DFT results

formula  case  theory  remark  optical permittivity along a  optical permittivity along b  optical permittivity along c
rutile TiO2 with 1 Sc for Ti and 1 Ta for Ti in 8 formula units  lowest arrangement found, stress-free, space group P1, the ideal rutile cell's axes a ≤ b  PBEsol  the same calculation in PBEsol on the r2SCAN+rVV10 structure missed its lab check; functionals give different space groups  6.53  6.53  7.61
(Ta, N) co-doped anatase TiO₂ (1 Ta_Ti + 1 N_O in 8 f.u.)  lowest-energy configuration found, zero stress, space group Cm, ideal anatase axes with a ≤ b  PBEsol  the same calculation in PBEsol on the r2SCAN+rVV10 structure missed its lab check  6.71  7.32  6.36
germanium-alloyed rutile TiO₂ containing 1 Ge in place of Ti per 8 formula units  epitaxial (001) film, +2% misfit strain, P1̄ phase, ideal rutile frame with a ≤ b  PBEsol on r²SCAN+rVV10 geometries  this method missed its lab check  6.54  6.56  8.15
anatase-type TiO₂  (001) film clamped to the lattice of SrVO3, space group I41/amd, the ideal anatase cell's axes a ≤ b  LDA  the same calculation in PBEsol on the r2SCAN+rVV10 structure missed its lab check  6.92  6.92  6.35
In/Sb co-substituted rutile TiO₂ (2 In and 2 Sb per 8 f.u., each replacing one Ti)  lowest arrangement found, stress-free, space group Cmmm, the ideal rutile cell's axes a ≤ b  LDA  the same calculation in PBEsol on the r2SCAN+rVV10 structure missed its lab check  5.45  5.45  6.49
NaCl-type MgO–BeO superlattice with (111) orientation  period of 5 + 1 cation planes, relaxed to zero stress, C2/m, pseudocubic frame with a ≤ b ≤ c  PBEsol  the same calculation in PBEsol on the r2SCAN+rVV10 structure missed its lab check  3.15  3.15  3.15
Al-substituted rutile TiO₂ (16-f.u. supercell, 2 Al_Ti, 1 oxygen vacancy)  most stable configuration found, (110)-oriented film, +2% in-plane biaxial strain, Cm symmetry, axes of the ideal rutile cell, a ≤ b  PBEsol  the same calculation in PBEsol on the r2SCAN+rVV10 structure missed its lab check; the rutile cell can't hold a distortion that may lower it; for one orientation of the dopants  6.10  6.10  7.25
LaGaO₃ in its perovskite form  Pnma, stress-free, axes a_pc ≤ b_pc ≤ c_pc  PBEsol on r²SCAN+rVV10 geometries  this method missed its lab check  5.03  5.13  5.13
perovskite SrTiO3 with 2 Nb for Ti and 1 Sr vacancy in 8 formula units  lowest arrangement found, stress-free, space group P2, pseudocubic axes a ≤ b ≤ c  LDA  the same calculation in PBEsol on the r2SCAN+rVV10 structure missed its lab check  6.14  6.19  5.97
rutile TiO2 with 1 Al for Ti and 1 interstitial H in 8 formula units  lowest arrangement found, (101) film clamped to the lattice of SnO2, space group P1, the ideal rutile cell's axes  PBEsol  the same calculation in PBEsol on the r2SCAN+rVV10 structure missed its lab check; for one orientation of the dopants  5.64  5.56  7.06
CaTiO₃ perovskite (2 Ta_Ti + 1 Ca vacancy per 8 f.u.)  lowest-energy configuration found, zero stress, space group P1, pseudocubic axes with a ≤ b ≤ c  PBEsol  the same calculation in PBEsol on the r2SCAN+rVV10 structure missed its lab check  5.87  5.81  5.74
Ca-doped BaZrO₃ perovskite (2 Ca replacing Ba per 8 f.u.)  zero-stress SQS, single configuration, sp. gr. Pmm2, pseudocubic c ≥ b ≥ a  PBEsol  the same calculation in PBEsol on the r2SCAN+rVV10 structure missed its lab check  4.88  4.87  4.93
Be-alloyed rock-salt MgO containing 1 Be in place of Mg per 16 formula units  (111) film at -2% biaxial strain, space group Cm, pseudocubic axes a ≤ b ≤ c  PBEsol on r²SCAN+rVV10 geometries  this method missed its lab check  3.15  3.15  3.16
anatase TiO2 with 1 Er for Ti and 1 interstitial H in 8 formula units  lowest arrangement found, stress-free, space group P1, the ideal anatase cell's axes a ≤ b  LDA  the same calculation in PBEsol on the r2SCAN+rVV10 structure missed its lab check  5.97  6.33  5.68
rutile TiO2  (101) film strained 25% of the way to the lattice of WO2, space group P21/c, the ideal rutile cell's axes  LDA  the same calculation in PBEsol on the r2SCAN+rVV10 structure missed its lab check; its symmetry isn't settled  7.30  7.41  8.96
a (001) superlattice of rock-salt MgO and CaO  1 and 1 cation planes in turn, stress-free, space group P4/mmm, pseudocubic axes a ≤ b  LDA  the same calculation in PBEsol on the r2SCAN+rVV10 structure missed its lab check  3.68  3.68  3.64